r2SCAN+rVV10 gives BaCuCmTe3 (Cmcm) a total magnetic moment of 0.00 μB per formula unit. r2SCAN+U gives Ca$_2$TiWO$_6$ (P$\bar{1}$) a net spin moment of 0.00 μB/atom. r²SCAN gives BaSrNp2O6 (Cmmm) a formation enthalpy of -3.38 eV atom⁻¹. r2SCAN+rVV10 predicts that Cd$_2$ZnAsI$_3$ (Pm) has a per-atom electron population of the occupied Cd(4d) states of 10, a mean energy of the filled cadmium 4d states measured from the valence band edge of -8.38 eV, a per-atom electron population of the occupied Zn(3d) states of 10, a mean energy of the filled zinc 3d states measured from the valence band edge of -6.91 eV, a per-atom electron population of the occupied As(4s) states of 1.8 and a mean energy of the filled arsenic 4s states measured from the valence band edge of -10.26 eV.